Relaxed structures from a DFT study of these cases:
- an O vacancy with added 2 H near the interface of SiO2 on the polar faces of 4H-SiC
- an O vacancy near the interface of SiO2 on the polar faces of 4H-SiC

They can include metastable forms and reference structures, such as a clean host or a free molecule. Learned potentials proposed many of the starting structures, and made any amorphous part.

A periodic cell (C91H10O62Si120, charge +4), relaxed in r2SCAN:
283
Lattice="11.0972 0 0 -0.4268 11.089 0 -0.8096 0.6209 25.9901" pbc="T T T"
C 4.06 4.635 0.508
C 3.18 7.622 0.642
C 7.961 1.024 0.733
C 4.913 1.64 0.656
C 0.972 5.295 0.721
C 6.166 6.859 0.695
C 8.287 9.013 0.715
C 10.851 0.095 0.768
C 1.883 2.379 0.755
C 10.015 3.045 0.774
C 7.034 3.881 0.762
C 9.178 6.053 0.82
C 0.185 8.275 0.803
C 5.302 9.812 0.782
C 2.309 10.547 0.766
Si 2.753 5.843 1.186
Si 6.598 2.172 1.346
Si 3.616 2.905 1.259
Si 5.744 5.122 1.302
Si 7.033 10.312 1.29
Si 1.462 0.671 1.395
Si 0.606 3.576 1.392
Si 8.73 4.309 1.401
Si -0.228 6.569 1.443
Si 7.856 7.303 1.374
Si 4.89 8.08 1.352
Si 1.892 8.795 1.366
Si 9.988 9.474 1.407
Si 4.045 11.042 1.383
Si 9.62 1.369 1.511
C 2.75 5.838 3.122
C 6.596 2.143 3.225
C 3.618 2.897 3.165
C 5.731 5.106 3.19
C 7.877 7.312 3.239
C 4.883 8.066 3.219
C 1.906 8.799 3.233
C 7.036 10.303 3.192
C 4.033 11.031 3.241
C 1.468 0.663 3.256
C 9.604 1.382 3.33
C 0.618 3.605 3.258
C 8.736 4.346 3.262
C -0.223 6.564 3.286
C 10.003 9.515 3.264
Si 5.312 3.382 3.844
Si 2.339 4.123 3.829
Si 4.451 6.334 3.827
Si 6.595 8.564 3.847
Si 6.174 0.425 3.865
Si 3.185 1.177 3.864
Si 0.211 1.894 3.926
Si 8.297 2.627 3.896
Si 10.444 4.837 3.898
Si 7.44 5.586 3.862
Si 1.496 7.064 3.857
Si 9.583 7.795 3.898
Si 3.61 9.299 3.872
Si 0.621 10.021 3.89
Si 8.727 10.745 3.906
C 5.316 3.376 5.738
C 2.344 4.123 5.731
C 7.445 5.591 5.745
C 4.457 6.338 5.724
C 1.496 7.07 5.745
C 6.594 8.562 5.737
C 6.172 0.414 5.75
C 3.185 1.17 5.757
C 0.203 1.895 5.793
C 8.299 2.627 5.77
C 10.445 4.846 5.77
C 9.589 7.804 5.771
C 3.61 9.3 5.757
C 0.624 10.028 5.774
C 8.728 10.752 5.778
Si 1.483 0.667 6.404
Si 9.582 1.393 6.389
Si 6.588 2.135 6.377
Si 3.615 2.891 6.383
Si 0.642 3.627 6.382
Si 8.73 4.358 6.375
Si 5.733 5.106 6.358
Si 2.766 5.841 6.38
Si -0.213 6.575 6.373
Si 7.869 7.324 6.364
Si 4.888 8.062 6.369
Si 1.91 8.795 6.388
Si 10.014 9.529 6.401
Si 7.019 10.275 6.394
Si 4.039 11.024 6.388
C 5.732 5.109 8.241
C -0.208 6.583 8.248
C 7.87 7.333 8.238
C 1.482 0.672 8.293
C 9.581 1.393 8.262
C 6.586 2.128 8.259
C 3.616 2.887 8.283
C 0.648 3.629 8.26
C 8.735 4.358 8.253
C 2.764 5.842 8.276
C 4.893 8.063 8.262
C 1.91 8.799 8.277
C 10.015 9.537 8.286
C 7.021 10.281 8.284
C 4.038 11.023 8.284
Si 10.043 3.109 8.849
Si 6.997 3.858 8.837
Si 9.168 6.115 8.827
Si 7.876 0.919 8.909
Si 4.888 1.656 8.928
Si 1.913 2.403 8.919
Si 4.039 4.611 8.909
Si 1.058 5.349 8.903
Si 6.173 6.828 8.877
Si 3.193 7.567 8.903
Si 0.202 8.302 8.898
Si 8.3 9.047 8.9
Si 5.315 9.786 8.906
Si 2.334 10.525 8.906
Si -0.66 11.268 8.906
C 10.056 3.101 10.717
C 6.991 3.849 10.696
C 9.171 6.122 10.681
C 7.878 0.926 10.828
C 1.911 2.413 10.837
C 4.045 4.615 10.823
C 1.058 5.35 10.816
C 6.18 6.824 10.774
C 3.2 7.572 10.811
C 0.198 8.3 10.796
C 8.3 9.049 10.804
C 5.318 9.789 10.813
C 2.329 10.53 10.804
C -0.663 11.278 10.809
C 4.885 1.659 10.864
Si 8.737 4.359 11.105
Si 1.476 0.679 11.403
Si 9.585 1.43 11.435
Si 6.608 2.167 11.446
Si 0.61 3.635 11.442
Si 5.779 5.094 11.383
Si 2.77 5.85 11.436
Si -0.25 6.565 11.394
Si 7.89 7.3 11.382
Si 4.92 8.056 11.418
Si 1.904 8.801 11.401
Si 10.016 9.545 11.392
Si 7.023 10.284 11.432
Si 4.03 11.006 11.442
Si 3.607 2.911 11.483
C 8.742 4.346 12.835
C 1.477 0.684 13.299
C 5.821 5.084 13.283
C 2.791 5.87 13.349
C -0.272 6.54 13.31
C 7.912 7.273 13.291
C 4.949 8.05 13.343
C 1.896 8.802 13.295
C 10.018 9.561 13.28
C 7.022 10.285 13.346
C 9.575 1.458 13.428
C 6.618 2.177 13.415
C 0.573 3.649 13.416
C 4.028 10.988 13.374
C 3.586 2.933 13.47
Si 7.641 5.446 13.804
Si 9.605 7.811 13.85
Si 6.162 0.427 13.943
Si 3.189 1.161 13.918
Si 0.198 1.913 13.934
Si 8.356 2.889 13.884
Si 10.197 4.806 13.858
Si 4.556 6.314 13.883
Si 1.435 7.077 13.892
Si 6.67 8.521 13.944
Si 3.609 9.21 13.933
Si 0.621 10.026 13.863
Si 8.732 10.784 13.93
Si 5.347 3.423 13.968
Si 2.257 4.219 14.038
C 8.725 4.412 15.163
H 1.303 7.17 15.345
O 4.758 6.221 15.542
O 9.549 7.95 15.495
O 5.931 0.403 15.604
O 2.978 1.037 15.603
O 0.362 1.708 15.649
O 5.464 3.639 15.626
O 6.979 8.563 15.602
O 3.562 8.882 15.56
O 0.673 10.203 15.56
O 8.725 10.531 15.588
O 2.03 4.551 15.678
Si 1.483 0.605 16.003
Si 8.481 9 16.109
H 8.71 4.461 16.249
Si 5.189 4.976 16.488
H 10.051 1.521 16.915
Si 3.327 8.226 16.995
Si 6.124 0.524 17.149
Si 2.423 5.239 17.09
O 2.436 6.882 17.174
O 3.904 4.693 17.45
O 7.094 1.728 17.544
O 6.308 5.361 17.607
O 8.733 8.922 17.707
O 1.713 0.602 17.783
O 9.779 1.355 17.833
O 2.651 9.537 17.78
O 4.682 7.995 17.855
O 6.101 10.243 17.861
O 4.502 0.923 17.996
H 1.066 1.096 18.328
O 1.545 4.634 18.328
Si 8.445 2.069 18.401
Si 2.714 10.96 18.424
O 8.684 3.666 18.5
O 8.981 6.392 18.674
Si 5.647 8.935 18.717
Si 8.438 7.887 18.881
O 5.575 3.404 19.127
Si 5.898 5.016 19.161
O 6.871 8.024 19.238
Si 4.583 2.207 19.28
O 3.036 2.618 19.351
Si 8.695 4.983 19.451
Si 1.926 3.795 19.655
O 8.143 1.392 19.842
H 4.817 5.792 19.753
O 4.914 9.579 20.005
O 2.722 10.909 20.037
O 0.593 2.997 20.149
O 7.22 5.146 20.092
O 9.236 8.476 20.22
O 5.184 1.248 20.415
O 9.797 4.794 20.606
Si 4.243 10.827 20.759
O 2.477 4.72 20.875
Si -0.456 3.586 21.27
Si 9.621 9.48 21.326
Si 8.588 1.246 21.366
O 9.047 10.909 21.453
O 9.641 2.402 21.713
O 1.02 6.725 21.763
Si 1.686 5.282 22.187
O 7.323 1.073 22.327
O -0.31 9.053 22.292
O 4.598 10.678 22.301
O 0.458 4.22 22.456
Si 0.199 7.539 22.877
O 9.915 6.775 23.207
Si 5.635 11.584 23.205
O 2.531 5.587 23.513
H -0.073 10.415 23.634
O 5.174 1.593 23.905
O 8.846 4.416 24.062
O 1.135 7.902 24.109
O 4.001 3.706 24.181
O 6.67 8.256 24.246
O 9.803 2.009 24.304
O 5.073 5.983 24.301
O 3.946 8.192 24.264
O 2.325 10.077 24.281
O 8.726 10.335 24.304
O -0.018 11.147 24.284
O 2.581 1.569 24.357
O 6.207 10.679 24.371
Si 9.548 5.838 24.501
Si 3.666 5.193 24.631
Si 4.017 2.246 24.799
Si 5.328 7.499 24.829
Si 2.469 8.538 24.814
Si 7.315 9.634 24.885
Si 1.579 11.301 24.97
Si 9.532 11.629 24.953
Si 8.812 3.109 25.056
O 7.495 2.077 25.309
O -0.112 5.681 25.268
O 8.491 6.723 25.347
H 0.995 3.025 25.65
H 6.264 4.498 25.657
H -0.656 8.835 25.7
H 4.463 10.442 25.68

A periodic cell (C91H10O62Si120, charge +4), relaxed in r2SCAN:
283
Lattice="11.0972 0 0 -0.4268 11.089 0 -0.8096 0.6209 25.9901" pbc="T T T"
C 4.072 4.632 0.513
C 3.191 7.625 0.643
C 7.955 1.031 0.732
C 4.922 1.631 0.658
C 0.981 5.292 0.722
C 6.175 6.86 0.705
C 8.301 9.008 0.733
C 10.853 0.093 0.755
C 1.889 2.374 0.755
C 10.016 3.038 0.763
C 7.035 3.881 0.777
C 9.186 6.048 0.822
C 0.194 8.275 0.805
C 5.309 9.809 0.788
C 2.319 10.547 0.751
Si 2.761 5.848 1.178
Si 3.62 2.897 1.254
Si 5.751 5.124 1.31
Si 7.038 10.312 1.282
Si 1.464 0.655 1.381
Si 6.597 2.17 1.356
Si 0.609 3.569 1.381
Si 8.737 4.303 1.398
Si -0.219 6.572 1.438
Si 7.867 7.302 1.38
Si 4.894 8.081 1.355
Si 1.902 8.808 1.356
Si 10.003 9.483 1.403
Si 4.035 11.032 1.372
Si 9.631 1.354 1.491
C 2.754 5.838 3.123
C 6.595 2.144 3.235
C 3.62 2.895 3.166
C 5.733 5.106 3.199
C 7.881 7.309 3.247
C 4.886 8.065 3.226
C 1.91 8.799 3.235
C 7.039 10.304 3.193
C 4.035 11.03 3.242
C 1.47 0.661 3.255
C 9.604 1.38 3.321
C 0.619 3.603 3.254
C 8.739 4.345 3.264
C -0.22 6.563 3.287
C 10.008 9.515 3.268
Si 5.312 3.381 3.845
Si 2.34 4.122 3.821
Si 4.452 6.334 3.827
Si 6.598 8.564 3.845
Si 6.173 0.422 3.862
Si 3.185 1.173 3.857
Si 0.211 1.89 3.916
Si 8.3 2.624 3.891
Si 10.447 4.836 3.892
Si 7.443 5.584 3.862
Si 1.499 7.066 3.852
Si 9.588 7.796 3.895
Si 3.611 9.3 3.869
Si 0.625 10.021 3.886
Si 8.73 10.745 3.9
C 5.314 3.376 5.744
C 2.342 4.122 5.732
C 4.456 6.338 5.729
C 1.495 7.07 5.747
C 6.594 8.561 5.74
C 6.171 0.413 5.754
C 3.184 1.169 5.759
C 0.201 1.894 5.792
C 8.299 2.627 5.771
C 10.444 4.846 5.771
C 7.445 5.59 5.751
C 9.589 7.804 5.774
C 3.61 9.3 5.761
C 0.624 10.027 5.778
C 8.727 10.752 5.779
Si 1.482 0.667 6.398
Si 9.581 1.392 6.384
Si 6.587 2.135 6.372
Si 3.612 2.891 6.379
Si 0.64 3.625 6.377
Si 8.73 4.357 6.372
Si 5.731 5.106 6.357
Si 2.764 5.84 6.375
Si -0.214 6.575 6.369
Si 7.869 7.323 6.362
Si 4.888 8.063 6.366
Si 1.909 8.795 6.385
Si 10.013 9.53 6.397
Si 7.018 10.275 6.39
Si 4.037 11.024 6.384
C 5.728 5.109 8.246
C 7.866 7.333 8.242
C 1.478 0.672 8.296
C 9.578 1.392 8.265
C 6.582 2.129 8.261
C 3.612 2.887 8.287
C 0.644 3.629 8.263
C 8.732 4.358 8.257
C 2.76 5.842 8.279
C -0.212 6.583 8.251
C 4.889 8.063 8.266
C 1.906 8.799 8.282
C 10.011 9.537 8.289
C 7.017 10.281 8.287
C 4.034 11.023 8.288
Si 10.038 3.11 8.846
Si 6.994 3.859 8.835
Si 9.164 6.115 8.826
Si 7.872 0.919 8.905
Si 4.883 1.657 8.923
Si 1.909 2.402 8.916
Si 4.035 4.611 8.906
Si 1.053 5.35 8.899
Si 6.169 6.828 8.877
Si 3.189 7.567 8.9
Si 0.197 8.302 8.895
Si 8.296 9.047 8.897
Si 5.311 9.786 8.904
Si 2.329 10.526 8.904
Si -0.663 11.267 8.904
C 10.048 3.101 10.72
C 6.984 3.851 10.7
C 9.163 6.123 10.686
C 7.871 0.925 10.83
C 1.904 2.412 10.844
C 4.038 4.615 10.828
C 1.051 5.352 10.819
C 6.173 6.825 10.782
C 3.193 7.572 10.815
C 0.19 8.301 10.8
C 8.292 9.049 10.808
C 5.311 9.789 10.819
C 2.322 10.531 10.81
C -0.669 11.277 10.816
C 4.879 1.66 10.867
Si 8.73 4.361 11.105
Si 1.469 0.68 11.404
Si 9.576 1.43 11.43
Si 6.602 2.169 11.441
Si 0.602 3.638 11.436
Si 5.771 5.095 11.385
Si 2.762 5.85 11.434
Si -0.258 6.567 11.394
Si 7.883 7.3 11.384
Si 4.911 8.056 11.42
Si 1.896 8.8 11.396
Si 10.007 9.543 11.392
Si 7.018 10.283 11.428
Si 4.024 11.007 11.437
Si 3.6 2.911 11.48
C 8.733 4.348 12.838
C 1.469 0.685 13.321
C 5.811 5.085 13.292
C -0.283 6.543 13.319
C 7.902 7.275 13.303
C 1.885 8.801 13.293
C 10.004 9.559 13.287
C 9.561 1.457 13.429
C 6.61 2.18 13.417
C 0.564 3.654 13.415
C 2.781 5.869 13.353
C 4.935 8.051 13.358
C 7.015 10.284 13.351
C 4.022 10.989 13.38
C 3.578 2.933 13.481
Si 7.632 5.447 13.809
Si 6.161 0.43 13.926
Si 3.189 1.162 13.919
Si 0.179 1.924 13.92
Si 8.348 2.891 13.883
Si 10.187 4.809 13.86
Si 4.544 6.311 13.888
Si 1.425 7.075 13.891
Si 9.593 7.811 13.862
Si 3.593 9.213 13.929
Si 0.606 10.016 13.856
Si 8.722 10.783 13.938
Si 5.339 3.424 13.972
Si 2.247 4.219 14.037
Si 6.659 8.521 13.951
C 8.717 4.41 15.167
H 1.301 7.173 15.346
O 9.536 7.953 15.512
O 5.944 0.412 15.606
O 2.974 1.019 15.622
O 0.337 1.727 15.643
O 5.456 3.634 15.637
O 4.731 6.214 15.555
O 6.961 8.568 15.616
O 3.508 8.914 15.57
O 0.648 10.192 15.562
O 8.705 10.53 15.604
O 2.02 4.548 15.685
Si 1.452 0.609 15.936
Si 8.465 8.996 16.128
H 8.703 4.458 16.254
Si 5.176 4.971 16.496
H 10.101 1.595 16.948
Si 3.295 8.217 16.982
Si 6.222 0.529 17.126
Si 2.41 5.228 17.096
O 2.413 6.876 17.195
O 3.892 4.682 17.464
O 7.16 1.734 17.559
O 6.295 5.354 17.62
O 8.685 8.928 17.736
O 1.671 0.622 17.752
O 4.676 7.988 17.798
O 2.659 9.538 17.839
O 9.848 1.401 17.869
O 6.109 10.259 17.888
O 4.478 0.937 18.027
H 0.926 1.012 18.265
O 1.538 4.611 18.335
Si 2.695 11.018 18.309
Si 8.5 2.091 18.452
O 8.706 3.691 18.544
O 8.95 6.441 18.741
Si 5.612 8.926 18.674
Si 8.395 7.934 18.95
O 5.566 3.394 19.143
Si 5.899 5.017 19.178
Si 4.561 2.22 19.285
O 6.805 8.041 19.269
O 2.998 2.569 19.403
Si 8.703 5.015 19.497
Si 1.902 3.799 19.679
H 4.809 5.781 19.765
O 8.171 1.386 19.869
O 4.73 9.591 19.882
O 7.212 5.135 20.117
O 2.612 10.948 20.057
O 0.58 2.997 20.181
O 9.099 8.564 20.3
H 2.515 0.564 20.483
O 5.111 1.248 20.45
O 9.825 4.843 20.631
Si 4.361 10.808 20.817
O 2.492 4.704 20.883
Si -0.455 3.623 21.313
Si 8.625 1.259 21.409
Si 9.618 9.5 21.426
O 9.118 10.966 21.493
O 9.615 2.467 21.724
O 1.059 6.708 21.774
Si 1.717 5.279 22.215
O -0.227 9.005 22.201
O 7.333 1.081 22.33
O 4.76 10.579 22.307
O 0.487 4.22 22.482
Si 0.236 7.549 22.881
O 9.948 6.781 23.211
Si 5.701 11.589 23.271
O 2.579 5.558 23.521
O 5.117 1.547 23.84
O 8.861 4.416 24.056
O 1.185 7.891 24.104
O 4.079 3.7 24.203
O 6.678 8.275 24.249
O 9.704 1.964 24.28
O 5.103 5.993 24.309
O 3.966 8.2 24.266
O 2.377 10.112 24.296
O 8.752 10.288 24.29
O -0.003 11.219 24.298
O 2.581 1.585 24.355
O 6.253 10.707 24.443
Si 9.562 5.839 24.502
Si 3.711 5.182 24.65
Si 4.01 2.228 24.8
Si 5.342 7.511 24.84
Si 2.489 8.576 24.814
Si 7.366 9.626 24.905
Si 1.49 11.307 24.915
Si 9.639 11.589 24.901
Si 8.786 3.094 25.044
O 7.407 2.146 25.308
O -0.099 5.682 25.269
O 8.497 6.719 25.346
H 1.002 3.01 25.65
H 6.262 4.492 25.673
H -0.639 8.859 25.7
H 4.452 10.432 25.687

A periodic cell (C91H10O62Si120, charge +4), relaxed in r2SCAN:
283
Lattice="11.0972 0 0 -0.4268 11.089 0 -0.8096 0.6209 25.9901" pbc="T T T"
C 4.066 4.656 0.503
C 3.184 7.648 0.619
C 7.962 1.063 0.718
C 4.918 1.66 0.658
C 0.974 5.316 0.704
C 6.173 6.885 0.688
C 8.303 9.046 0.696
C 2.319 10.577 0.749
C 10.852 0.127 0.767
C 1.887 2.404 0.754
C 10.015 3.07 0.773
C 7.035 3.908 0.764
C 9.193 6.079 0.795
C 0.196 8.306 0.791
C 5.309 9.838 0.775
Si 3.621 2.928 1.242
Si 2.761 5.879 1.16
Si 6.59 2.198 1.338
Si 5.743 5.152 1.287
Si 7.862 7.341 1.35
Si 4.887 8.108 1.327
Si 1.908 8.838 1.337
Si 7.036 10.346 1.259
Si 1.47 0.685 1.378
Si 0.604 3.598 1.376
Si 8.736 4.334 1.382
Si -0.217 6.609 1.428
Si 9.999 9.514 1.385
Si 4.033 11.063 1.359
Si 9.629 1.39 1.491
C 2.758 5.86 3.114
C 6.603 2.166 3.224
C 3.625 2.917 3.162
C 5.738 5.128 3.186
C 7.889 7.335 3.225
C 4.89 8.088 3.208
C 1.916 8.822 3.224
C 7.047 10.327 3.178
C 4.042 11.051 3.235
C 1.477 0.686 3.254
C 9.61 1.405 3.323
C 0.625 3.627 3.253
C 8.743 4.372 3.253
C -0.211 6.586 3.276
C 10.014 9.537 3.256
Si 5.315 3.406 3.836
Si 2.345 4.147 3.817
Si 7.445 5.612 3.849
Si 4.456 6.359 3.816
Si 1.507 7.093 3.846
Si 6.599 8.591 3.83
Si 6.177 0.446 3.854
Si 3.192 1.198 3.854
Si 0.217 1.915 3.916
Si 8.303 2.651 3.885
Si 10.45 4.862 3.885
Si 9.591 7.823 3.886
Si 3.615 9.325 3.861
Si 0.631 10.046 3.878
Si 8.734 10.77 3.893
C 6.185 0.429 5.746
C 5.327 3.392 5.734
C 2.355 4.139 5.727
C 7.456 5.61 5.739
C 4.467 6.356 5.719
C 1.508 7.087 5.739
C 6.606 8.579 5.727
C 3.197 1.186 5.754
C 0.214 1.911 5.789
C 8.31 2.645 5.764
C 10.456 4.864 5.763
C 9.601 7.821 5.764
C 3.622 9.316 5.752
C 0.637 10.044 5.769
C 8.739 10.768 5.772
Si 1.498 0.68 6.402
Si 9.595 1.408 6.386
Si 6.602 2.147 6.375
Si 3.628 2.903 6.383
Si 0.654 3.64 6.38
Si 8.744 4.372 6.371
Si 5.747 5.119 6.356
Si 2.779 5.854 6.378
Si -0.198 6.589 6.37
Si 7.884 7.338 6.361
Si 4.902 8.076 6.366
Si 1.925 8.809 6.387
Si 10.029 9.543 6.399
Si 7.034 10.289 6.393
Si 4.054 11.037 6.387
C 8.746 4.372 8.248
C 5.743 5.124 8.237
C -0.195 6.598 8.244
C 7.881 7.348 8.234
C 1.493 0.686 8.29
C 9.591 1.406 8.259
C 6.596 2.14 8.257
C 3.628 2.901 8.28
C 0.659 3.644 8.258
C 2.775 5.857 8.272
C 4.904 8.078 8.259
C 1.922 8.813 8.275
C 10.027 9.551 8.281
C 7.032 10.294 8.282
C 4.05 11.036 8.282
Si 7.011 3.866 8.843
Si 9.185 6.125 8.831
Si 7.892 0.928 8.922
Si 4.902 1.664 8.941
Si 1.929 2.413 8.928
Si 10.058 3.118 8.859
Si 4.054 4.62 8.917
Si 1.074 5.359 8.913
Si 6.187 6.839 8.884
Si 3.208 7.578 8.914
Si 0.219 8.313 8.907
Si 8.316 9.058 8.91
Si 5.33 9.796 8.918
Si 2.351 10.534 8.916
Si -0.645 11.277 8.914
C 10.071 3.105 10.722
C 7.002 3.856 10.695
C 9.184 6.131 10.678
C 7.893 0.934 10.832
C 1.925 2.426 10.83
C 4.058 4.626 10.82
C 1.072 5.359 10.817
C 6.192 6.835 10.772
C 3.212 7.583 10.814
C 0.212 8.31 10.796
C 8.313 9.06 10.806
C 5.33 9.798 10.817
C 2.344 10.54 10.802
C -0.653 11.288 10.803
C 4.897 1.667 10.867
Si 8.743 4.373 11.116
Si 1.485 0.694 11.414
Si 5.788 5.107 11.397
Si -0.239 6.577 11.41
Si 7.9 7.312 11.395
Si 4.927 8.069 11.442
Si 1.913 8.817 11.426
Si 10.028 9.559 11.413
Si 9.596 1.438 11.468
Si 6.618 2.175 11.47
Si 3.615 2.925 11.504
Si 0.621 3.645 11.466
Si 2.78 5.863 11.457
Si 7.031 10.296 11.456
Si 4.04 11.016 11.473
C 8.763 4.342 12.84
C 1.492 0.695 13.271
C 5.84 5.085 13.278
C -0.257 6.544 13.31
C 7.93 7.274 13.285
C 1.907 8.813 13.304
C 10.04 9.568 13.285
C 9.595 1.457 13.442
C 6.634 2.178 13.417
C 0.588 3.648 13.415
C 2.806 5.876 13.358
C 4.961 8.052 13.353
C 7.033 10.29 13.354
C 4.04 10.991 13.391
C 3.601 2.941 13.461
Si 7.657 5.45 13.816
Si 3.184 1.168 13.939
Si 8.372 2.889 13.902
Si 10.215 4.809 13.872
Si 4.574 6.314 13.907
Si 1.447 7.089 13.912
Si 9.621 7.821 13.86
Si 0.642 10.061 13.9
Si 6.171 0.431 13.989
Si 0.231 1.903 13.978
Si 5.36 3.425 13.979
Si 6.683 8.523 13.959
Si 3.615 9.21 13.976
Si 8.745 10.778 13.959
Si 2.266 4.223 14.059
C 8.737 4.419 15.169
H 1.304 7.174 15.36
O 4.795 6.197 15.545
O 9.559 7.935 15.492
O 5.965 0.427 15.632
O 2.979 1.074 15.578
O 0.41 1.716 15.648
O 5.499 3.635 15.618
O 6.991 8.537 15.595
O 3.555 8.848 15.583
O 0.703 10.255 15.554
O 8.73 10.495 15.591
O 2.019 4.546 15.678
Si 8.488 8.973 16.14
Si 1.523 0.626 16.166
H 8.72 4.467 16.256
Si 5.204 4.954 16.514
H 10.148 1.703 16.944
Si 3.326 8.195 17.042
Si 2.419 5.197 17.119
Si 6.072 0.502 17.21
O 2.438 6.837 17.164
O 3.904 4.643 17.427
O 6.313 5.318 17.634
O 9.71 1.341 17.727
O 7.04 1.694 17.654
O 8.731 8.867 17.714
O 1.758 0.58 17.784
O 4.704 7.92 17.843
O 6.07 10.182 17.835
O 2.676 9.456 17.858
O 4.506 0.896 17.999
O 1.556 4.582 18.347
Si 8.447 2.011 18.433
Si 2.602 10.928 18.433
O 8.653 3.611 18.607
O 8.981 6.367 18.75
Si 5.65 8.878 18.721
Si 8.463 7.887 18.959
O 5.551 3.381 19.164
Si 5.882 4.985 19.196
O 6.87 7.969 19.226
Si 4.582 2.153 19.286
O 3.047 2.579 19.398
Si 8.672 4.963 19.524
Si 1.916 3.722 19.68
H 4.788 5.776 19.742
O 8.28 1.195 19.845
O 4.922 9.512 20.013
H -0.302 10.575 20.011
O 2.729 10.872 20.05
O 7.186 5.128 20.143
O 0.56 2.989 20.183
O 9.199 8.558 20.235
O 5.22 1.187 20.401
O 9.753 4.767 20.696
Si 4.24 10.772 20.733
O 2.465 4.659 20.901
Si 10.067 9.701 20.922
Si -0.468 3.559 21.311
Si 8.596 1.192 21.402
O 9.634 2.356 21.742
O 1.046 6.689 21.751
O 8.975 10.778 21.759
O -0.168 9.05 22.102
Si 1.669 5.252 22.192
O 7.299 1.089 22.333
O 4.597 10.637 22.286
O 0.442 4.197 22.503
Si 0.227 7.627 22.778
H 8.871 10.537 22.769
O 9.963 6.833 23.197
Si 5.604 11.566 23.175
O 2.53 5.547 23.524
O 5.15 1.562 23.9
O 8.837 4.477 24.079
O 1.167 7.922 24.057
O 4.098 3.725 24.217
O 9.76 2.048 24.317
O 5.086 6.011 24.305
O 3.959 8.224 24.259
O 6.691 8.271 24.258
O 2.387 10.143 24.314
O 8.715 10.403 24.256
O -0.013 11.236 24.323
O 2.568 1.627 24.375
O 6.195 10.694 24.37
Si 9.584 5.897 24.456
Si 3.684 5.204 24.609
Si 4.014 2.248 24.783
Si 5.331 7.532 24.808
Si 2.463 8.59 24.761
Si 7.323 9.667 24.856
Si 1.494 11.336 24.898
Si 9.654 11.668 24.919
Si 8.792 3.15 25.04
O 7.443 2.159 25.314
O -0.1 5.701 25.276
O 8.545 6.783 25.347
H 1.002 3.04 25.648
H 6.258 4.516 25.658
H -0.63 8.878 25.686
H 4.454 10.466 25.674
